We ran a photodiode's simulation (drift-diffusion from r²SCAN and HSE06, with an input set by hand) on Ge3Si (P3m1) (wavelength: 940, thickness: 600, diameter: 5, bias: 1.2, gap: HSE06, bands: hse06, shift: 0.2) (remark: with an input set by hand) and found that its PD bandwidth is 160.24 GHz, its quantum efficiency at a wavelength of 940 nm is 25 %, its efficiency-bandwidth product is 40.46 GHz and its saturation photocurrent per unit area is 71374.1 A/cm².

When the (103) surface of CuCd2InS4 (I-4) is calculated with r²SCAN+rVV10, the surface energy γ is 0.72 J/m2.